Simulation summary

1. BiCuTeO<sub>6</sub> (space group P4<sub>2</sub>nm, no. 102): r2SCAN+U Bi 6s projected DOS at the Fermi level (states/eV per Bi atom) 0.33, Bi 6p projected DOS at the Fermi level (states/eV per Bi atom) 0.012, Cu 3d projected DOS at the Fermi level (states/eV per Cu atom) 0.095, Te 5s projected DOS at the Fermi level (states/eV per Te atom) 0.020, Te 5p projected DOS at the Fermi level (states/eV per Te atom) 0.017, O 2p projected DOS at the Fermi level (states/eV per O atom) 0.14
2. CaPd<sub>7</sub>Ge<sub>2</sub> (space group I4/mmm, no. 139): r²SCAN Ca 3d projected DOS at the Fermi level (states/eV per Ca atom) 0.24, Pd 4d projected DOS at the Fermi level (states/eV per Pd atom) 0.19, Ge 4s projected DOS at the Fermi level (states/eV per Ge atom) 0.096, Ge 4p projected DOS at the Fermi level (states/eV per Ge atom) 0.42